compound, case, functional, remark, net unpaired spin inside the atomic Voronoi polyhedron [electrons]
diamond cubic Si, "(Au_Si + Mn_i) complex, charge -1, spin 5/2, about C3v symmetry, nucleus: Si with 3 Si at 2.33 to 2.39 Å, 1 Au at 2.43 Å and 1 Mn at 2.76 Å, 2.76 Å from the atom with the most spin, mean of 3 alike", DD-PBE0 on HSE06 geometries, sensitive to the k-mesh, 0.072